rev-vdW-DF2 run on a-Si₃N₄ surface model with NH₂ and NH terminations (areal densities of 4.3 and 4.3 nm⁻², respectively), band of the symmetric C-H stretch of CH3 bonded to Si (3 modes per cell) at the reacting site after the step N-H* + SiMe3(NMe2) → N-SiMe3* + HNMe2, A_cell = 1.2 nm² (remark: not checked against measurements; one small patch, and a learned potential made the glass; the product may have lower forms) finished: infrared intensity (per cell, field normal to the surface) = 4.8 km/mol
hybrid DFT (HSE06) run on monoclinic HfO2 in P21/c, Ti on Hf's site next to Zr on Hf's site, charge +1, spin 1/2, about C1 symmetry, nucleus: O with 3 Hf at 2.03 to 2.19 Å, 2.76 Å from the atom with the most spin (remark: the sign means little, as η is near 1) finished: quadrupole coupling eQVzz/h of ¹⁷O = -1.31 MHz, field-gradient asymmetry η = 0.95